DFT results

Formula	Space group	Theory	Remark	Energy of mixing from MgNb2C and AlNb2C in the R3m structure [meV/atom]
MgAl₂Nb₆C₃	No. 8	LDA	doubtful: it includes the strain energy of another functional's geometry	-3.555